| crystal | system | functional | remark | result |
|---|---|---|---|---|
| fcc Cu(111) / Al3-terminated C15 Al2La(111) junction | sequence from the lowest layer up, 16:3 near-coincidence of surface cells, strains within 0.8%, 30° rotation between one crystal's close-packed rows and the next's | r²SCAN | an idealized interface; a lower structure may exist | net Bader charge per unit area of the lower Cu -6.3 e/nm²; net charge per unit area of the upper Al2La from Bader analysis 6.3 e/nm² |
| aqueous oxidation of the Si-Si bond of Si(OH)-Si across the dimer of a nine-atom cage cut from Si(100) and capped with H (a cluster model of silicon) by peracetic acid | extra explicit H2O: 3, etchant: 1 mol/L, reaction type: multistep oxidation | PBE0-D3(BJ)/SMD//B3LYP-D4 | this method missed its lab check; the change with temperature is unreliable | log₁₀(k_TST/s⁻¹) per bond (80 °C, [etchant] = 1 M) 0.6 |